DFT results

At the HSE06 level, a Mo substitutional on Hf in monoclinic HfO2 (net magnetization 2 μB (q = 0), 3 μB (q = -1)) (remark: the host also self-traps holes; such barriers missed their lab check, and real ones can be far lower) shows a Marcus capture barrier (hole capture at charge -1) of 1.23 eV. At the DD-r2SCAN level, substitutional Cr in Ge (net magnetization 2 μB (q = 0), 3 μB (q = -1)) (remark: may be a broken-symmetry spin state; the carrier changes its orbital on the way; such barriers missed their lab check, and real ones can be far lower) shows a Marcus capture barrier (electron capture at charge 0) of 0.11 eV and a Marcus capture barrier (hole capture at charge -1) of 0.20 eV. At the DD-r2SCAN level, interstitial Y in diamond cubic Si [Fd-3m] (net spin 2 μB at charge +1 and 3 μB at charge 0) (remark: the spin is unsure; such barriers missed their lab check, and real ones can be far lower) shows a Marcus capture barrier (electron capture at charge +1) of 0.19 eV. At the DD-r2SCAN level, Cr on Si's site in β-Si3N4 [P63/m] (net spin 1 μB at charge +1 and 2 μB at charge 0) (remark: such barriers missed their lab check, and real ones can be far lower) shows a Marcus capture barrier (hole capture at charge 0) of 0.00 eV.